First-principles data

| Formula | Case | Functional | Remark | Result |
|---|---|---|---|---|
| gas-phase dissociation BMeCl2⁻ → BCl2⁻ + CH3 | - | ωB97M-V//ωB97X-D3(BJ) | not checked against measurements; the ion is at best metastable | E_diss at 0 K 3.14 eV |
| H at an interstitial site in amorphous In-Ga-Zn oxide (In:Ga:Zn = 3:1:1 at. ratio) | N = 168 atoms, sample 4 | HSE06 (relaxed in HSE06) | a learned potential made the glass; the activation energy is too high, to judge by measurements | long-range migration enthalpy Em from the ground-state site, q = +1 1.08 eV |